Simulation summary

Crystal, Method, Remark, Result
"oxygen vacancy in amorphous mixed In–Zn oxide, metal ratio In:Zn = 2:1", HSE06 (relaxed in HSE06), "a learned potential made the glass; not checked against measurements; the RPA puts such levels lower in energy; some of its traps are shallow in r2SCAN, and may ionise in a larger cell; leaves out sites that trap nothing; at some sites another trap is over 1 eV lower", "σ of ε(+2/0) over sites 0.29 eV; standard deviation over sites of the transition level ε(+2/0), including any exothermic hop at each charge 0.28 eV"
nitrogen incorporated in place of oxygen in an amorphous Ga-Zn-O network (Ga-to-Zn ratio of 5 to 1), r2SCAN, "a learned potential made the glass; not checked against measurements, and a related check on crystals missed", σ of ε(+1/-1) over sites 0.27 eV; std. dev. among sites of the +1/-1 transition energy level w.r.t. the VBM 0.28 eV
nitrogen incorporated in place of oxygen in an amorphous Ga-Zn-O network (Ga-to-Zn ratio of 1 to 1), HISS, "a learned potential made the glass; not checked against measurements, and a related check on crystals missed; a single hole may be bound too weakly", σ of ε(+1/0) over sites 0.47 eV; σ of ε(0/-1) over sites 0.30 eV; std. dev. among sites of the +1/0 transition energy level w.r.t. the VBM 0.41 eV; std. dev. among sites of the 0/-1 transition energy level w.r.t. the VBM 0.33 eV
a-In-Al-O (In:Al = 2:1) containing an H_i defect, HSE06, "a learned potential made the glass; not checked against measurements; the RPA puts such levels lower in energy; some of its traps are shallow in r2SCAN, and may ionise in a larger cell", "σ of ε(+1/-1) over sites 0.24 eV; standard deviation over sites of the transition level ε(+1/-1), including any exothermic hop at each charge 0.23 eV"
a-In-Mg-O (In:Mg = 5:1) containing an H_i defect, r2SCAN, "a learned potential made the glass; not checked against measurements; the RPA puts such levels lower in energy; some of its traps are shallow in r2SCAN, and may ionise in a larger cell", "σ of ε(+1/-1) over sites 0.21 eV; standard deviation over sites of the transition level ε(+1/-1), including any exothermic hop at each charge 0.21 eV"
hydrogen interstitial (H_i) in a-In-Sn-Zn-O with In:Sn:Zn = 1:1:1, HSE06 (relaxed in HSE06), "a learned potential made the glass; not checked against measurements; the RPA puts such levels lower in energy; some of its traps are shallow in r2SCAN, and may ionise in a larger cell", "σ of ε(+1/-1) over sites 0.25 eV; standard deviation over sites of the transition level ε(+1/-1), including any exothermic hop at each charge 0.27 eV"
hydrogen interstitial (H_i) in a-In-Mg-Zn-O with In:Mg:Zn = 3:1:2, DD-PBE0, a learned potential made the glass; not checked against measurements, standard deviation across defect sites of the +1/-1 thermodynamic transition level (non-hydride configurations excluded at charge -1) 0.25 eV
a-In-Nb-O (In:Nb = 5:1) containing an H_i defect, r2SCAN, "a learned potential made the glass; not checked against measurements; the RPA puts such levels lower in energy; single trapped electrons weren't searched, and may be lower in hybrids; some of its traps are shallow in r2SCAN, and may ionise in a larger cell", "σ of ε(+1/-1) over sites 0.23 eV; standard deviation over sites of the transition level ε(+1/-1), including any exothermic hop at each charge 0.21 eV"
interstitial H in amorphous In-Ga-Mg oxide (In:Ga:Mg = 1:1:1), HSE06 (relaxed in HSE06), "a learned potential made the glass; not checked against measurements; the RPA puts such levels lower in energy; some of its traps are shallow in r2SCAN, and may ionise in a larger cell", "σ of ε(+1/-1) over sites 0.19 eV; standard deviation over sites of the transition level ε(+1/-1), including any exothermic hop at each charge 0.18 eV"
chlorine incorporated in place of oxygen in an amorphous Ga-Zn-O network (Ga-to-Zn ratio of 2 to 1), HISS, "a learned potential made the glass; not checked against measurements; some of its traps are shallow in r2SCAN, and may ionise in a larger cell", σ of ε(+1/-1) over sites 0.41 eV
interstitial H in amorphous In-Sc oxide (In:Sc = 5:1), HSE06, a learned potential made the glass; not checked against measurements; the RPA puts such levels lower in energy, standard deviation across defect sites of the +1/-1 thermodynamic transition level (non-hydride configurations excluded at charge -1) 0.17 eV
interstitial H in amorphous SnO2, r2SCAN, "a learned potential made the glass; not checked against measurements; the RPA puts such levels lower in energy; some of its traps are shallow in r2SCAN, and may ionise in a larger cell", "σ of ε(+1/-1) over sites 0.23 eV; standard deviation over sites of the transition level ε(+1/-1), including any exothermic hop at each charge 0.27 eV"